DFT results

Task: estimate the MACE-MPA-0 (machine-learned potential) result for Al5InN5Sb [#156].
Answer: G_Hill 40.66 GPa, modulus of elasticity (Hill average) 108.2 GPa, elastic stiffness c11 234.2 GPa, elastic stiffness c12 96.19 GPa, elastic stiffness c13 71.46 GPa and elastic stiffness c33 105.4 GPa

Task: estimate the HSE06 hybrid DFT result for Pb2CdSn3Te6 [P4/mmm] (-0.5% uniaxial strain along [110]).
Answer: calculated energy band gap 0.0 eV

Task: estimate the HSE06 hybrid DFT result for GeO4Ti [#65] (same cell size and shape as GeSiO4).
Answer: calculated energy band gap 3.3 eV

Task: estimate the SevenNet-0 (machine-learned potential) result for IrNi3Si2 [#164] (remark: without LO-TO splitting).
Answer: maximum zone-center phonon frequency (no LO-TO splitting) 373 1/cm

Task: estimate the DFT (PBEsol) result for BiGaNi3Y [#187].
Answer: DOS within ~0.2 eV of E_F 0.861 states/eV per atom

Q: What does AM05 give for SSeZn2 [#156] ([11-20] axis strained uniaxially by +1.5%)?
A: The calculated energy band gap is 1.5 eV.

Q: What does HSE06@PBE give for AlBN2 [#156] (-1.5% (0001) biaxial strain)?
A: The calculated lowest direct bandgap is 6.156 eV.

Task: estimate the rigid-ion Morse (force field) result for Ba3ZrSn2O9 [P4/mmm].
Answer: bulk modulus 163 GPa

Task: estimate the MACE-MPA-0 (machine-learned potential) result for CoNi3GeSi3 [Pm] (+1% biaxial strain in the (010) plane).
Answer: V/N 12 Å³/atom

Task: estimate the AM05 result for BaLuNa3Se4 [#215].
Answer: conduction-band effective mass 0.33 mₑ

Task: estimate the rSCAN result for CuAu-ordered GaInSb2 (+1% (001) biaxial strain).
Answer: lowest ω_opt(Γ) (< 0 if imaginary) 50.96 1/cm

Q: What does DFT (PBEsol) give for Au2GaSb [Pmn21]?
A: The calculated energy band gap is 0.0 eV.